Simulation summary

The reaction O-H* + Ru(EtCp)(NC4H4) → O-Ru(EtCp)* + pyrrole (Ru(EtCp)(NC4H4) = (ethylcyclopentadienyl)(pyrrolyl)ruthenium) at a full inhibitor layer of (dimethylamino)trimethylsilane (bound by SiMe3(NMe2) + H* → SiC3H9* + C2H7N; 2.8 per nm²) on a-SiO2 (4.1 OH/nm²) (cell footprint 1.45 nm²) was studied in r2SCAN+rVV10 (remark: one patch of a glass that a learned potential made; the slab has a lower form), where its d(Ru–C)_TS, longest of 4 reacting pairs equals 2.19 angstrom.
MoO2Cl2 adsorbed on a full inhibitor layer of butanethiol (bound by BuSH + F* → C4H9S* + HF; 4.2 per nm²), less one molecule per cell, on fluorine-functionalized amorphous HfO2 at a coverage of 6.7 F/nm² (1.19 nm² surface unit cell, gas-phase pressure of 10 Pa) was studied in transition-state theory on rev-vdW-DF2//r2SCAN+rVV10 (remark: not checked against measurements; one patch of a glass that a learned potential made; the slab has a lower form; with estimated vibrations), where its log10 of the equilibrium site occupancy (fraction of sites) by the intact molecule at 400 °C, neglecting reactions equals -8.3.
Tetrakis(dimethylamido)hafnium adsorbed on a full inhibitor layer of 1,2-ethanedithiol (bound by ethanedithiol + NH2* → C2H5S2* + NH3; 3.4 per nm²) on amorphous Si3N4, surface groups: 4.3 NH2/nm² + 4.3 NH/nm² (cell footprint 1.16 nm²) was studied in r2SCAN+rVV10 (remark: one patch of a glass that a learned potential made; the reference layer relaxed to a lower form; the slab has a lower form), where its d(Hf_mol···S_inh), shortest equals 3.00 angstrom, its Hf height of the precursor above the pristine layer's top heavy atom equals 2.6 angstrom and its net molecular charge in the adsorbed state (Bader partitioning) equals -0.03 e.
Within transition-state theory on r2SCAN+rVV10, HfCl4 adsorbed on a full inhibitor layer of octylphosphonic acid (bound by OctPO3H2 → PC8H18O3* + ½ H2; 5.7 per nm²) on clean Ru(0001) surface (1.57 nm² surface unit cell, gas-phase pressure of 10 Pa) (remark: not checked against measurements; with estimated vibrations) is found to have a log10 of the equilibrium site occupancy (fraction of sites) by the intact molecule at 250 °C, neglecting reactions of -9.4.
The reaction MoOCl4 → MoOCl3* + Cl* at a full inhibitor layer of 3-hexyne (bound by hexyne → C6H9* + ½ H2; 2.8 per nm²), less one molecule per cell, on clean TiN (100) facet (1.78 nm² surface unit cell, gas-phase pressure of 10 Pa) was studied in transition-state theory on optB88-vdW//r2SCAN+rVV10 (remark: not checked against measurements; its electronic state is in doubt; the product can fall back, so it assumes a further step that takes 1 s; with estimated vibrations), where its log10 of the site-normalised net rate (s⁻¹) at 250 °C, parallel reactions not considered equals -3.3, its log10 of the site-normalised net rate (s⁻¹) at 400 °C, parallel reactions not considered equals -2.5 and its log10 of the site-normalised net rate (s⁻¹) at 550 °C, parallel reactions not considered equals -1.9.
The reaction Si-H* + MoF6 → Si-MoF5* + HF on hydrogen-passivated Si0.5Ge0.5(100)-(2×1) surface with a single H on every dimer atom (cell footprint 1.22 nm²) was studied in HSE06-D3(BJ)//r2SCAN+rVV10 (remark: r2SCAN+rVV10 missed its lab check on barriers; a higher saddle may lie on the way; a structure isn't fully relaxed; one random arrangement of the alloy), where its TS energy relative to separated reactants equals 0.12 eV.
The reaction O-H* + Hf(OtBu)4 → O-Hf(OtBu)3* + tBuOH (Hf(OtBu)4 = tetrakis(tert-butoxo)hafnium) on a-InGaZnO4 (6.9 OH/nm²) (cell footprint 2.33 nm²) was studied in r2SCAN+rVV10 (remark: not checked against measurements; one patch of a glass that a learned potential made; the slab has a lower form), where its reaction energy from the separated reactants to the adsorbed products equals -2.56 eV, its reaction energy between isolated reactants and isolated products equals -2.00 eV and its E_des of the gaseous product equals 0.56 eV.
Within transition-state theory on rev-vdW-DF2//r2SCAN+rVV10, the reaction Hacac → acac* + H* (by O-H scission, with the H going to the surface's N; Hacac = acetylacetone (enol)) on bare cubic TaN(100), distorted (1.54 nm² surface unit cell, gas-phase pressure of 10 Pa) (remark: this method missed its lab check on sticking probabilities; a lower path may exist; a structure isn't fully relaxed; its electronic state is in doubt; the ideal slab's distortion is peculiar to this cell) is found to have a kB T² d ln k/dT for the reaction from the adsorbed state at 250 °C of 1.32 eV, a log10 of the rate constant from the adsorbed state in s⁻¹ at 250 °C of 0.4, a log10 of the reverse rate constant in s⁻¹ at 250 °C of 1.0 and a lg(rf / s⁻¹) per site, reverse reaction excluded, T = 250 °C of 0.4.
Within transition-state theory on optB88-vdW//r2SCAN+rVV10, the reaction Ru(EtCp)2 → Ru(EtCp)* + EtCp* (Ru(EtCp)2 = bis(ethylcyclopentadienyl)ruthenium) at a full inhibitor layer of 1,2,4-triazole (bound by triazole → C2H2N3* + ½ H2; 5.4 per nm²), less one molecule per cell, on bare Cu(111) (1.48 nm² cell, gas at 10 Pa) (remark: not checked against measurements; a lower path may exist; a product has no bond to the surface, and might desorb; from a constrained structure, not a true saddle; the inhibitors move aside, over an unknown barrier; the product can fall back, so it assumes a further step that takes 1 s; with estimated vibrations) is found to have a log10 of the site-normalised net rate (s⁻¹) at 150 °C, parallel reactions not considered of -24.8, a log10 of the site-normalised net rate (s⁻¹) at 250 °C, parallel reactions not considered of -22.5 and a log10 of the site-normalised net rate (s⁻¹) at 350 °C, parallel reactions not considered of -20.9.
The reaction O-H* + Ru(EtCp)2 → O-Ru(EtCp)* + EtCpH (Ru(EtCp)2 = bis(ethylcyclopentadienyl)ruthenium) at a full inhibitor layer of butanethiol (bound by BuSH + OH* → C4H9S* + H2O; 5.8 per nm²) on hydroxylated (0001) face of hexagonal La2O3 at an areal OH density of 10.0 nm⁻² (1.20 nm² surface unit cell, gas-phase pressure of 10 Pa) was studied in transition-state theory on rev-vdW-DF2//r2SCAN+rVV10 (remark: not checked against measurements; crowded by its periodic images; from a constrained structure, not a true saddle; the final products' energy is unknown; the slab has a lower form; the surface has many forms, and lower ones may exist; with estimated vibrations), where its log10 of the site-normalised net rate (s⁻¹) at 150 °C, parallel reactions not considered equals -147.2, its log10 of the site-normalised net rate (s⁻¹) at 250 °C, parallel reactions not considered equals -119.4 and its log10 of the site-normalised net rate (s⁻¹) at 350 °C, parallel reactions not considered equals -100.4.
The reaction Mo(CO)6 → Mo(CO)5* + CO at a full inhibitor layer of trimethoxy(phenyl)silane (bound by SiPh(OMe)3 + H* → SiC8H11O2* + CH4O; 1.8 per nm²) on amorphous Al2O3 with 7.2 OH per nm² (1.11 nm² cell) was studied in ωB97M-V//r2SCAN+rVV10 (remark: not checked against measurements; one patch of a glass that a learned potential made; the slab has a lower form), where its TS energy relative to separated reactants equals 1.11 eV, its activation barrier from the adsorbed state equals 1.83 eV, its reaction energy from the separated reactants to the adsorbed products equals 1.03 eV and its reaction energy between isolated reactants and isolated products equals 0.62 eV.
The reaction Hf(NMe2)4 → C8H23HfN4* + H* (by C-H scission; Hf(NMe2)4 = tetrakis(dimethylamido)hafnium) on bare NiSi(010), in the setting Pnma, whose b is the shortest axis (1.13 nm² cell) was studied in r2SCAN+rVV10 (remark: this method missed its lab check on barriers; crowded by its periodic images; the slab has a lower form), where its activation barrier from the adsorbed state equals 1.23 eV and its TS energy relative to separated reactants equals -2.43 eV.
MoF6 adsorbed on a full inhibitor layer of butanethiol (bound by BuSH → C4H9S* + ½ H2; 5.9 per nm²) on clean Mo(110) surface (cell footprint 1.54 nm²) was studied in r2SCAN+rVV10 (remark: not checked against measurements; the adsorbed precursor is ionized, so this holds only at about one per cell), where its molecular adsorption energy, E(surface + molecule) − E(surface) − E(molecule) equals -1.55 eV.
The reaction Hf(NEtMe)4 → C12H31HfN4* + H* (by C-H scission; Hf(NEtMe)4 = tetrakis(ethylmethylamido)hafnium) on clean TiC (100) facet (cell footprint 1.21 nm²) was studied in r2SCAN+rVV10 (remark: this method missed its lab check on barriers; crowded by its periodic images), where its activation barrier from the adsorbed state equals 1.17 eV and its TS energy relative to separated reactants equals -1.27 eV.
The reaction CCTBA → C12H9Co2O6* + H* (by C-H scission; CCTBA = dicobalt hexacarbonyl tert-butylacetylene) on clean Co(0001) surface (cell footprint 1.47 nm²) was studied in r2SCAN+rVV10, where its dTS(C–H) of the bond cleaved in the reaction equals 1.48 angstrom, its lower limit on the imaginary-mode wavenumber at the TS equals 866 1/cm and its zero-point vibrational energy (ZPVE) correction to the transition-state energy vs separated reactants equals -0.29 eV.
Within r2SCAN+rVV10, HfCl4 adsorbed on a full inhibitor layer of butanethiol (bound by BuSH → C4H9S* + H*; 3.6 per nm²) on clean CoSi2(111) terminated by a Si-Co-Si trilayer (cell footprint 1.10 nm²) is found to have a d(Hf_mol···H_inh), shortest of 3.26 angstrom, a Hf height of the precursor above the pristine layer's top heavy atom of 1.1 angstrom and a net molecular charge in the adsorbed state (Bader partitioning) of 0.01 e.
The reaction Ru(tmm)(CO)3 → Ru(tmm)(CO)2* + CO (Ru(tmm)(CO)3 = tricarbonyl(trimethylenemethane)ruthenium) at a full inhibitor layer of acetic acid (bound by AcOH + OH* → C2H3O2* + H2O; 4.1 per nm²) on model native oxide of Mo: a-MoO3, 4.1 OH nm⁻² (1.46 nm² surface unit cell, gas-phase pressure of 10 Pa) was studied in transition-state theory on HSE06-D3(BJ)//r2SCAN+rVV10 (remark: not checked against measurements; from a constrained structure, not a true saddle; one patch of a glass that a learned potential made; the reference layer relaxed to a lower form; with estimated vibrations), where its log10 of the reactive sticking coefficient at 250 °C equals -15.2.
Within transition-state theory on rev-vdW-DF2//r2SCAN+rVV10, MoO2Cl2 adsorbed on a full inhibitor layer of (dimethylamino)trimethylsilane (bound by SiMe3(NMe2) + H* → SiC3H9* + C2H7N; 2.8 per nm²), less one molecule per cell, on hydroxylated wurtzite ZnO(0001), with 5.6 bridging OH per nm² (1.44 nm² cell) (remark: not checked against measurements; the polar slab has an unscreened field; with estimated vibrations) is found to have a molecular desorption activation energy from the local Arrhenius slope at 400 °C of 1.92 eV, a log10(k_des/s⁻¹) for molecular desorption at 250 °C of 0.1, a log10(k_des/s⁻¹) for molecular desorption at 400 °C of 4.2 and a log10(k_des/s⁻¹) for molecular desorption at 550 °C of 6.8.
The reaction MoOF3* + H2 → MoHF3(OH)* on amorphous WO3 with 4.1 OH per nm² (a model of tungsten's native oxide), carrying the product of O-H* + MoOF4 → O-MoOF3* + HF (1.46 nm² cell) was studied in HSE06-D3(BJ)//r2SCAN+rVV10 (remark: not checked against measurements; from a constrained structure, not a true saddle; one patch of a glass that a learned potential made; the precursor's own reaction is doubtful), where its activation barrier from the adsorbed state equals 2.22 eV and its TS energy relative to separated reactants equals 2.20 eV.
The reaction MoO2Br2 → MoO2Br* + Br* on clean W(110) surface (1.13 nm² surface unit cell, gas-phase pressure of 10 Pa) was studied in transition-state theory on r2SCAN+rVV10 (remark: this method missed its lab check on sticking probabilities; a higher saddle may lie on the way; a lower, reacted state exists; the product can fall back, so it assumes a further step that takes 1 s; the saddle may be that of another motion), where its log10 of the site-normalised net rate (s⁻¹) at 150 °C, parallel reactions not considered equals 1.0, its log10 of the site-normalised net rate (s⁻¹) at 250 °C, parallel reactions not considered equals 0.8, its log10 of the site-normalised net rate (s⁻¹) at 350 °C, parallel reactions not considered equals 0.6 and its log10 of the site-normalised net rate (s⁻¹) at 450 °C, parallel reactions not considered equals 0.5.
The reaction C2H3O2* + H2 → AcOH + H* at a full inhibitor layer of acetic acid (bound by AcOH + OH* → C2H3O2* + H2O; 3.8 per nm²) on disordered RuO2 layer on Ru(0001), with 3.8 OH per nm² (a model of ruthenium's native oxide) (cell footprint 1.57 nm²) was studied in r2SCAN+rVV10 (remark: one patch of a glass that a learned potential made), where its dTS(H–O) of the bond formed in the reaction equals 1.13 angstrom, its H-H separation in the transition state, bond broken in the reaction equals 1.10 angstrom, its shorter of the two scissile oxygen–ruthenium bond distances at the transition state equals 2.14 angstrom, its longer of the two scissile O–Ru bond lengths in the TS geometry equals 2.29 angstrom, its lower limit on the imaginary-mode wavenumber at the TS equals 417 1/cm and its zero-point vibrational energy (ZPVE) correction to the transition-state energy vs separated reactants equals 0.09 eV.
The reaction Mo(cht)(CO)3 → Mo(cht)(CO)2* + CO (Mo(cht)(CO)3 = tricarbonyl(cycloheptatriene)molybdenum) on hydroxylated monoclinic ZrO2(-111), with 4.5 bridging OH per nm² (1.33 nm² cell, gas at 10 Pa) was studied in transition-state theory on ωB97M-V//r2SCAN+rVV10 (remark: r2SCAN+rVV10 missed its lab check on sticking probabilities; a lower, reacted state exists; includes a rearrangement of the surface; the saddle may be that of another motion; with estimated vibrations), where its log10 of the site-normalised net rate (s⁻¹) at 150 °C, parallel reactions not considered equals -11.8, its log10 of the site-normalised net rate (s⁻¹) at 250 °C, parallel reactions not considered equals -10.0, its log10 of the site-normalised net rate (s⁻¹) at 350 °C, parallel reactions not considered equals -8.7 and its log10 of the site-normalised net rate (s⁻¹) at 450 °C, parallel reactions not considered equals -7.7.
The reaction Ru(cymene)(chd·H)* + H2 → RuH(cymene)* + chd·H2 on product state of O-H* + Ru(cymene)(chd) → O-Ru(cymene)(chd·H)* on amorphous TiO2 with 4.1 OH per nm² (cell footprint 1.46 nm²) was studied in optB88-vdW//r2SCAN+rVV10 (remark: not checked against measurements; a lower path may exist; an approximate top, which may be no true saddle; one patch of a glass that a learned potential made), where its activation barrier from the adsorbed state equals 1.14 eV and its TS energy relative to separated reactants equals 1.03 eV.
The reaction Ru(EtCp)2 → Ru(EtCp)* + EtCp* (Ru(EtCp)2 = bis(ethylcyclopentadienyl)ruthenium) on clean Rh(111) surface (cell footprint 0.99 nm²) was studied in RPBE//r2SCAN+rVV10 (remark: r2SCAN+rVV10 missed its lab check on barriers; a higher saddle may lie on the way; crowded by its periodic images; its electronic state is in doubt; r2SCAN+rVV10's magnetism here may be an artefact; the adsorbed molecule has a nearly broken bond), where its activation barrier from the adsorbed state equals -0.01 eV.